We ran TASK on H_i near the SiO2/Si-strained Si0.75Ge0.25(110) interface (9.5 Å inside the Si0.75Ge0.25 from interface no. 2, bonded to 2 Si for the +1 charge state, to 1 Si for the -1 charge state) (remark: one site in one model; the same calculation in HSE06 missed its lab check) and found that its transition level above valence band of Si0.75Ge0.25 (+1/-1) is 0.34 eV.